Within DFT (PBEsol), the gold impurity atom on the (111) facet of Cu (space group Fm-3m, no. 225) ((557) vicinal, no reconstruction, ⟨110⟩/{100} steps, terrace width 12.4 Å, Au terrace adatom (hcp hollow), Au–Au separation 7.6 Å along the step direction) is found to have a height above the unrelaxed terrace of 1.97 Å and a shortest Au-Cu distance of 2.49 Å.